Relaxed structures from a DFT study of the reaction AlH(CH3)2* → AlH(CH3)* + CH3* on Al-terminated RuAl(100) precovered with 1.9 PF3 per nm²

They can include metastable forms and reference structures, such as a clean host or a free molecule. Learned potentials proposed many of the starting structures, and made any amorphous part.

A slab (Al48F6P2Ru36), relaxed in rev-vdW-DF2 with the first 48 atoms held:
92
Lattice="10.7907 0 0 -4.1503 9.9606 0 0 0 25" pbc="T T F"
Al 0 0 6
Al 4.15 0.83 6
Al 8.3 1.66 6
Al 1.66 2.49 6
Al 5.81 3.32 6
Al -0.83 4.15 6
Al 3.32 4.98 6
Al 7.471 5.81 6
Al 0.83 6.64 6
Al 4.98 7.471 6
Al -1.66 8.3 6
Al 2.49 9.131 6
Ru 2.075 0.415 7.496
Ru 6.225 1.245 7.496
Ru -0.415 2.075 7.496
Ru 3.735 2.905 7.496
Ru 7.886 3.735 7.496
Ru 1.245 4.565 7.496
Ru 5.395 5.395 7.496
Ru -1.245 6.225 7.496
Ru 2.905 7.056 7.496
Ru 7.055 7.886 7.496
Ru 0.415 8.716 7.496
Ru 4.565 9.546 7.496
Al 0 0 8.993
Al 4.15 0.83 8.993
Al 8.3 1.66 8.993
Al 1.66 2.49 8.993
Al 5.81 3.32 8.993
Al -0.83 4.15 8.993
Al 3.32 4.98 8.993
Al 7.471 5.81 8.993
Al 0.83 6.64 8.993
Al 4.98 7.471 8.993
Al -1.66 8.3 8.993
Al 2.49 9.131 8.993
Ru 2.075 0.415 10.489
Ru 6.225 1.245 10.489
Ru -0.415 2.075 10.489
Ru 3.735 2.905 10.489
Ru 7.886 3.735 10.489
Ru 1.245 4.565 10.489
Ru 5.395 5.395 10.489
Ru -1.245 6.225 10.489
Ru 2.905 7.056 10.489
Ru 7.055 7.886 10.489
Ru 0.415 8.716 10.489
Ru 4.565 9.546 10.489
Al 4.144 0.824 11.976
Al 8.307 1.665 11.976
Al 1.673 2.509 11.962
Al 5.808 3.346 11.991
Al -0.832 4.142 11.976
Al 3.344 5.015 12.013
Al 7.445 5.802 11.991
Al 0.855 6.648 11.991
Al 4.957 7.435 12.013
Al -1.658 8.309 11.976
Al 2.493 9.104 11.991
Al 6.628 9.941 11.963
Ru 6.226 1.245 13.445
Ru -1.245 6.226 13.445
Ru 2.067 0.421 13.482
Ru -0.406 2.069 13.482
Ru 3.763 2.911 13.525
Ru 7.877 3.741 13.532
Ru 1.241 4.593 13.525
Ru 7.06 7.858 13.525
Ru 0.424 8.709 13.533
Ru 4.538 9.539 13.525
Ru 5.442 5.364 13.659
Ru 2.859 7.086 13.658
Al 1.662 2.493 14.755
Al 3.309 4.963 14.83
Al 4.992 7.487 14.83
Al 6.639 9.958 14.755
Al 4.085 0.814 14.857
Al 8.365 1.675 14.857
Al -0.82 4.084 14.856
Al -1.671 8.367 14.858
Al 5.862 3.198 14.97
Al 7.603 5.809 14.97
Al 0.698 6.641 14.97
Al 2.438 9.252 14.97
F 4.192 0.879 16.649
F 8.256 1.612 16.648
F -0.802 4.21 16.648
F -1.687 8.243 16.648
P 6.222 1.246 16.758
P -1.244 6.223 16.758
F 6.224 1.249 18.376
F -1.243 6.224 18.375
